Calculated properties

At the LAK on r2SCAN geometries level, an O atom (bonded to 1 In, 1 Ga and 1 Zn; 2.63 Å from the defect) at interstitial H (charge -1; as H on metal; nearest metals Zn at 1.6 Å, Zn at 1.7 Å, Ga at 3.0 Å, In at 3.1 Å and Zn at 3.1 Å) in low-density a-InGaZnO4 model with ρ = 5.24 g·cm⁻³ (remark: such values missed their lab check; a learned potential made the glass; usually not the lowest form at this charge; includes a lasting rearrangement of the glass) shows a ¹⁷O NMR quadrupolar coupling parameter C_Q of 4.68 MHz.